First-principles data

Task: estimate the PBEsol result for HgZn2S3 (space group P63mc).
Answer: hole mass (harmonic mean over directions) 0.319 m_e, shear modulus (Hill average) 25.72 GPa, Young's modulus (Hill average) 68.73 GPa, elastic constant C11 99.82 GPa and elastic constant C12 52.04 GPa

Task: estimate the r²SCAN result for Ca6HfS8 (space group Fm-3m).
Answer: hole mass (harmonic mean over directions) 0.671 m_e

Task: estimate the r²SCAN result for orthorhombic strontium zinc oxide Sr₂ZnO₃ (space group Immm).
Answer: hole mass (harmonic mean over directions) 1.716 m_e

Q: What does SCAN+rVV10 give for monoclinic strontium tin iodide Sr₂SnI₆ (space group C2/m)?
A: The hole mass (harmonic mean over directions) is 1.050 m_e.